When an O atom (bonded to 4 In; 2.81 Å from the defect) at interstitial H (charge +1; as a hydroxyl; nearest metals Ga at 2.4 Å, In at 2.6 Å, In at 2.7 Å, In at 2.8 Å and In at 3.1 Å) in a-InGaO (In:Ga = 3:1) is calculated with LAK on r2SCAN geometries (remark: such values missed their lab check; a learned potential made the glass; the sign means little, as η is near 1), the electric quadrupole coupling constant C_Q of the O-17 nucleus is 1.79 MHz. When an O atom (bonded to 1 In and 3 Zn; 3.24 Å from the defect) at interstitial H (charge -1; as a hydroxyl; nearest metals Zn at 2.2 Å, Zn at 2.4 Å, Zn at 2.5 Å, Zn at 2.5 Å and Zn at 2.6 Å) in a-InZnO (In:Zn = 1:3) is calculated with HSE06 on r2SCAN geometries (remark: such values missed their lab check; a learned potential made the glass; it may ionize in a larger cell; metals trap two of the electrons, and in HSE06 such forms are almost never as stable as charge +1), the electric quadrupole coupling constant C_Q of the O-17 nucleus is 3.34 MHz.